Computed values

C1 Li1 N1 O1 (Cmcm, No. 63) by AFQMC -> cohesive energy 4.458 eV/atom
Ca2 Li1 P1 Se1 (P4/mmm, No. 123) by AFQMC -> cohesive energy 3.504 eV/atom
B8 barium oxide by AFQMC -> cohesive energy 5.076 eV/atom; vs observed: BaO (Fm-3m): cohesive energy = 233.3 kcal/mol (experimental atomization energy per formula unit)
ordered AlP0.5As0.5 (Pmc21, No. 26) by AFQMC -> cohesive energy 4.107 eV/atom
B2 Be1 C2 (Pnnm, No. 58) by AFQMC -> cohesive energy 6.096 eV/atom
Bi1 Br2 Sb1 Te2 (Pm, No. 6) by AFQMC -> cohesive energy 2.606 eV/atom
Sr3P2 (strontium phosphide) (P-3m1, No. 164) by AFQMC -> cohesive energy 3.583 eV/atom
CsLi2F3 (I4/mmm) by AFQMC -> cohesive energy 4.168 eV/atom
Te2O2SeS (Pm) by AFQMC -> cohesive energy 3.082 eV/atom
SrC2 (strontium carbide) (C2/m, No. 12) by AFQMC -> cohesive energy 5.731 eV/atom
ordered Sr0.5Ca0.5O2 (C2, No. 5) by AFQMC -> cohesive energy 4.533 eV/atom
SbGaSSe2 (R3m) by AFQMC -> cohesive energy 3.253 eV/atom
Al3B2P5 (Imm2) by AFQMC -> cohesive energy 4.500 eV/atom
Na2BaSrSb2 (P-4m2) by AFQMC -> cohesive energy 2.822 eV/atom
Ca2SSe (P4/mmm) by AFQMC -> cohesive energy 4.666 eV/atom
NaZnAsO4 (sodium zinc arsenate) (I-4, No. 82) by AFQMC -> cohesive energy 4.097 eV/atom